{"formula": "amorphous ternary oxide containing gallium and zinc in a mole ratio of 1 to 1", "case": "O atom (bonded to 2 Ga and 1 Zn at 1.84 to 1.91 Å), defect-free, quenched sample 5", "xc": "LAK on r2SCAN geometries", "remark": "such values missed their lab check; a learned potential made the glass", "electric quadrupole coupling constant C_Q of the O-17 nucleus [MHz]": 5.62}
{"formula": "alpha-Al2O3", "case": "Zn atom occupying an Al lattice site adjacent to H in an interstitial position (Zn(Al)–H(i)), charge +2, spin 1, about C1 symmetry", "xc": "r2SCAN on HSE06 geometries", "total aluminum spin population [electrons]": -0.04, "total hydrogen spin population [electrons]": 0.00, "total oxygen spin population [electrons]": 2.04, "total zinc spin population [electrons]": 0.00}
{"formula": "hexagonal GaN", "case": "Al atom occupying a Ga lattice site adjacent to a Mg atom occupying a Ga lattice site (Al(Ga)–Mg(Ga)), charge -1", "xc": "r²SCAN", "remark": "such values missed their lab check, which had only other elements", "Ga 2p core-electron binding energy shift ΔCEBE referenced to defect-free bulk (initial-state model, mean of 2 atoms at a distance of 2.7 Å from the defect centre) [eV]": -0.47, "initial-state ΔE_B(Ga 2p), defective minus perfect crystal, for a single atom 3.5 Å from the defect centre (lower signed value of 2 site types there) [eV]": -0.47, "initial-state ΔE_B(Ga 2p) w.r.t. perfect crystal (one atom at r = 3.5 Å from defect center, higher-valued of 2 site types at this r) [eV]": -0.27, "initial-state ΔE_B(Ga 2p), defective minus perfect crystal, for a single atom 4.2 Å from the defect centre (lower signed value of 2 site types there) [eV]": -0.46, "initial-state ΔE_B(Ga 2p) w.r.t. perfect crystal (avg. of 2 atoms at r = 4.2 Å from defect center, higher-valued of 2 site types at this r) [eV]": -0.24}
{"formula": "unmodified tantalum (110)", "case": "ordered monolayer of the thiol C6H6S (R-SH → RS* + ½ H2, R = phenyl), 3.72 molecules per nm², 2 per cell", "xc": "rev-vdW-DF2", "remark": "this kind of calculation missed its lab check; a ring has leant over, and binds through its carbons; a packing with broken molecules is lower, so the layer may not last", "coating thickness t (highest atom of the surface before coating to highest atom of the monolayer, H ignored) [Å]": 4.4}
{"formula": "rutile GeO2", "sg": "P42/mnm", "case": "interstitial Fe, in the growth that favours it most, with chemical potentials relative to the elements of -0.22 eV for Fe", "xc": "r2SCAN with HSE06 band edges + a polaron self-interaction correction", "remark": "a lower state may be missing; not checked against measurements", "defect formation energy at the valence band maximum (q = +1) [eV]": 1.91}
{"formula": "amorphous multicomponent oxide with In, Ga and Zn cations in a mole ratio of 5:1:3", "case": "Zn atom (bonded to 4 O at 1.92 to 2.04 Å) (the 2nd highest in coupling of 3 such), defect-free, quenched sample 5", "xc": "r2SCAN with semicore states", "remark": "such values missed their lab check; a learned potential made the glass", "⁶⁷Zn quadrupolar coupling constant C_Q [MHz]": 18.9}
{"formula": "aqueous cleavage of the Hf-N bond of Hf(NH2)3-NHHf(NH2)3 (a cluster model of a nitrogen-rich nitride of Hf) by H3PO4", "case": "3 further explicit waters, etchant at 1 mol/L, a path on which the metal first binds the new group", "xc": "B3LYP-D4/C-PCM", "remark": "this method missed its lab check; the metal has fewer neighbors than in many solids, so may react far more easily than its film; the metal may hold too few waters; ωB97M-V's barriers on metals are below measured ones; forms with a further bridge, which can be much lower, were left out", "free-energy increase ΔG at 25 °C between the two states identified by ωB97M-V as setting the barrier [kJ mol⁻¹]": 63.0}
{"formula": "bare TiN(100)", "case": "N atom (bonded to 2 H and C, and to Ti of the surface) of intact adsorbed MeNH2, coverage 0.86 per nm²", "xc": "RPBE ΔSCF on r2SCAN+rVV10 geometries", "remark": "its lab check passed, but had no case like this", "E_B(N 1s) (E_F = 0, calibrated to one experimental line) [eV]": 400.82, "N 1s binding energy shift relative to the substrate peak [eV]": 3.60}
{"formula": "beryllium-doped germanium (Fd-3m) with a substitutional dopant concentration of 3.4×10²⁰ cm⁻³ (0.781 at.%)", "case": "periodic array of neutral dopants, at the undoped r2SCAN lattice, no spin-orbit coupling, conduction band edge taken at L", "xc": "r²SCAN", "remark": "the same calculation in HSE06 missed its lab check; the band edge that is followed isn't the host's outermost in this method", "theoretical shift in band-gap energy when the undoped host is given as many holes, balanced by a uniform negative background charge [eV]": 0.008}
{"formula": "hydroxylated monoclinic HfO2(-111), with 2.3 terminal OH and 2.3 bridging OH per nm²", "case": "Si atom (bonded to 2 Cl, and to O of the surface) of intact adsorbed SiCl2, coverage 0.76 per nm²", "xc": "r2SCAN ΔSCF on r2SCAN+rVV10 geometries", "remark": "its lab check passed, but had no case like this; at best metastable, as a reacted form is lower", "Si 2p3/2 core ionization energy (relative to the vacuum level of the surface with no adsorbate, calibrated using one experimental peak) [eV]": 106.68}
{"formula": "hydroxylated monoclinic ZrO2(001) surface (7.5 bridging OH/nm²)", "case": "O atom (in C4H13HfN2O; bonded to H and Hf, and to Zr of the surface) of the adsorbed product of the step O-Hf(NMe2)3* + H2O → O-Hf(NMe2)2(OH)* + HNMe2 (earlier: Hf(NMe2)4 binds at O-H and loses NMe2 as HNMe2), coverage 0.93 per nm²", "xc": "PBEsol ΔSCF on r2SCAN+rVV10 geometries", "remark": "its lab check passed, but had no case like this; the product may have lower forms", "O 1s core ionization energy (relative to the vacuum level of the surface with no adsorbate, calibrated using one experimental peak) [eV]": 536.71, "O 1s binding energy shift relative to the substrate peak [eV]": 1.58}
{"formula": "fully passivated Ge(100)-2×1 with one OH on each dimer atom along one side of the row and one H on each along the other", "case": "band of the Ge-O stretch of O bonded to Ge and Hf (mixed with the Hf-O stretch of O bonded to Ge and Hf; the lower in wavenumber of 2 such; one mode per cell) at the reacting site after the step O-H* + Hf(NMe2)4 → O-Hf(NMe2)3* + HNMe2, 1.3 nm² cell", "xc": "rev-vdW-DF2", "remark": "the product may have lower forms", "harmonic frequency [cm⁻¹]": 311}